Simulation summary

formula; space group; case; functional; remark; result
orthorhombic Zr3NiO; Cmcm; geometry optimized at the r²SCAN level, axis convention a < c < b; PBEsol + Boltzmann transport with a constant mean free path; "the same calculation in r2SCAN missed its lab check; a component's sign depends on the scattering that is assumed"; "ordinary Hall coefficient R0 at 295 K in a weak field parallel to a (negative for electron-like carriers) -2.02 ×10⁻¹⁰ m³/C; low-field ordinary Hall constant at 295 K for a field applied along the b direction (positive if hole-like) -3.94 ×10⁻¹⁰ m³/C; 295 K low-field ordinary Hall coefficient (B along c, electrons negative, holes positive) 1.03 ×10⁻¹⁰ m³/C; directional mean of the ordinary Hall coefficient for ωcτ ≪ 1 at 295 K (RH < 0 for electrons) -1.64 ×10⁻¹⁰ m³/C"
hexagonal niobium disilicide (NbSi2); P6222; Ni atom occupying a Nb lattice site; RPBE; not checked against measurements; "defect formation energy relative to the lowest-energy Ni site at the Nb-rich limit where a native defect becomes spontaneous 3.35 eV; defect formation energy relative to the lowest-energy Ni site at the Si-rich limit where a native defect becomes spontaneous 0.00 eV; formation energy above that of the most favorable Ni site, for chemical potentials at the middle of their allowed range 0.21 eV"
substitutional Cr on the Pt site in freestanding 1T-PtSe2 monolayer; -; -; dielectric-dependent range-separated hybrid r2SCAN; -; "equilibrium charge state at midgap -1 e; highest stable charge state 1 e; q_min (stable charge states) -1 e"
amorphous indium-gallium oxide (1:5 In:Ga); -; "O atom (bonded to 3 Ga; 3.00 Å from the defect) at interstitial H (charge -1; as a hydroxyl; nearest metals Ga at 2.4 Å, Ga at 2.7 Å, In at 2.7 Å, Ga at 2.9 Å and Ga at 3.6 Å)"; LAK on r2SCAN geometries; "such values missed their lab check; a learned potential made the glass; metals trap two of the electrons, and in HSE06 such forms are almost never as stable as charge +1; includes a lasting rearrangement of the glass"; ¹⁷O quadrupole coupling C_Q (eQV_zz/h) 5.00 MHz
reaction Ru(acac)2(CO)2(g) + 1/3 CH3CH(CH3)OH(g) → Ru(s) + Hacac(g) + 1/3 CH3C(CH3)O(g) + 10/3 CH2CO(g) + 1/3 CO2(g); -; Hacac: acetylacetone (enol), acac: acetylacetonate; ωB97M-V with measured sublimation enthalpies; this method missed its lab check; ΔHr at 298 K 3.96 eV
gas-phase dissociative electron attachment e⁻ + Si(vinyl)3 → Si(vinyl)2 + C2H3⁻; -; -; r2SCAN-D4//ωB97X-D3(BJ); not checked against measurements; reaction threshold energy from thermochemistry at 0 K 2.70 eV
SnO2 (P42/mnm) doped on the O site at an atomic ratio Se/(Se+O) of 2.08% (1.1×10²¹ cm⁻³); -; periodic array of neutral dopants, at the undoped r2SCAN lattice, site symmetry m, no spin-orbit coupling; DFT (r2SCAN); "not checked against measurements; another form is close in energy, and other methods may prefer it"; "computed mean energy of the lowest impurity band in the gap (above the valence band edge) 0.22 eV; computed bottom of the lowest impurity band in the gap (above the valence band edge) 0.16 eV; computed top of the lowest impurity band in the gap (above the valence band edge) 0.30 eV; filling of the lowest impurity band in the gap 100 %; share on Se of the lowest impurity band in the gap 23 %; share on Se's neighbors of the lowest impurity band in the gap 9 %"
a-SiO2-coated MoS2 monolayer; -; "O atom (bonded to 2 Si at 1.62 to 1.63 Å with an angle of 132°; 7.5 Å into the amorphous SiO2 from the interface) in a stack"; PBEsol ΔSCF on HSE06+D3(BJ) geometries; "atoms' shifts narrowly missed their lab check; one small model of the interface"; "ΔBE(O 1s) vs. the amorphous SiO2 interior mean 0.11 eV; ΔEB(O 1s, initial state) relative to the amorphous SiO2 interior mean 0.12 eV; ΔBE(O 1s) from final-state screening (vs. a-SiO2 interior average) -0.01 eV"
pseudomorphic aluminum on tungsten (110); -; -; DFT (PBEsol); the same calculation in r2SCAN+rVV10 missed its lab check on wetting; "incremental formation energy per atom of layer 1 vs. unstrained bulk metal (negative values indicate wetting) -0.89 eV; ΔE per atom for adding monolayer 2 from unstrained bulk metal -0.16 eV; ΔE per atom for adding monolayer 3 from unstrained bulk metal 0.06 eV; Δγ for the first monolayer, bulk-metal reference -2.02 J m-2; −E_ads per atom for the first monolayer, relative to free atoms (positive = bound) 4.70 eV; energy of the substrate-capped first monolayer relative to the uncapped overlayer, per film atom 1.06 eV"
rutile titanium dioxide; P42/mnm; Pd atom occupying a Ti lattice site, Δμi = 0 for all elements, relative to the elemental phases; hybrid DFT (HSE06); "a hybrid suits this metal reservoir poorly; not checked against measurements"; "midgap formation energy 8.91 eV; thermodynamically stable charge state at EF = E_VBM + Eg/2 0.00 e; ΔEf(q = 0) with the Fermi energy at the VBM 8.91 eV; ΔEf(q = -1) with the Fermi energy at the VBM 10.82 eV; ΔEf(q = -2) with the Fermi energy at the VBM 12.94 eV"
dissociation of gaseous TiF4(OH2) into TiF4 and H2O; -; -; r2SCAN-D4//ωB97X-D3(BJ); not checked against measurements; BDE at 0 K 0.50 eV
gaseous Co(CO)(NO)(SMe2); -; name: carbonyl(dimethyl sulfide)(nitrosyl)cobalt; ωB97X-D3(BJ); -; "Co partial atomic charge (Hirshfeld) 0.02 e; carbonyl ligand Hirshfeld charge q(CO) -0.05 e; Hirshfeld charge on the nitrosyl ligand -0.24 e; Hirshfeld charge on the dimethyl sulfide ligand 0.27 e"
ScIr3B4; P63/m; r2SCAN structure; PBEsol + Boltzmann transport with a constant relaxation time; the same calculation in r2SCAN missed its lab check on Hall coefficients for a constant mean free path; "ordinary Hall coefficient R0 at 295 K in a weak field parallel to a (negative for electron-like carriers) 45.4 ×10⁻¹⁰ m³/C; 295 K low-field ordinary Hall coefficient (B along c, electrons negative, holes positive) 19.8 ×10⁻¹⁰ m³/C; directional mean of the ordinary Hall coefficient for ωcτ ≪ 1 at 295 K (RH < 0 for electrons) 36.9 ×10⁻¹⁰ m³/C"
amorphous In-Ga-Zn oxide (In:Ga:Zn = 10:1:1); -; "O atom (bonded to 3 In and 1 Ga; 3.76 Å from the defect) at an O vacancy (charge +2; the missing O was bonded to 3 In and 1 Zn; nearest metals Zn at 2.1 Å, In at 2.2 Å, In at 2.3 Å, In at 2.3 Å and Ga at 3.4 Å)"; DFT (r2SCAN); "such values missed their lab check; a learned potential made the glass"; "¹⁷O quadrupole coupling C_Q (eQV_zz/h) -1.34 MHz; electric-field-gradient (EFG) asymmetry η 0.44"
α-gallium oxide; R-3c; Na atom occupying a Ga lattice site; hybrid DFT (HSE06); a further charge may be stable; "maximum stable charge state 4 e; q_min (lowest stable charge state) -2 e"
monoclinic (P21/c) ZrO2 with Nb on 3.12% of the cation sites and N on 1.56% of the anion sites; -; stress-free, one quasi-random Zr31NbO63N cell; DFT (PBEsol); not checked against measurements; "shortest cell edge in the pseudocubic setting 5.123 Å; intermediate pseudocubic lattice constant 5.203 Å; length of the longest pseudocubic cell edge 5.297 Å"